Computed values

We ran r²SCAN+rVV10 on the band of the antisymmetric C-H stretch of CH3 bonded to N (the higher in wavenumber of 2 such; 2 modes per cell) at the reacting site after the step SiMe3(NMe2) → SiMe3* + NMe2* on pristine Si(100) in the p(2×2) asymmetric-dimer structure (1.2 nm² cell) (remark: the product may have lower forms) and found that its average bond length for the stretching mode is 1.093 Å and its bond-parallel Cartesian force constant k_∥ between the two bonded atoms is 29.5 eV/Å².

We ran PBEsol on the band of the Si-O stretch of OH bonded to Ru and Si (mixed with the motion of the slab's own bonds; bend of CH bonded to two C and Ru; one mode per cell) at the reacting site after the step O-H* + Ru(EtCp)(dmpd) → O-Ru(EtCp)* + Hdmpd (dmpd = 2,4-dimethylpentadienyl) on (101)-oriented alpha-cristobalite SiO2 with 4.9 Q3 Si-OH surface sites per nm² (1.6 nm² cell) (remark: the product may have lower forms) and found that its average bond length for the stretching mode is 1.668 Å.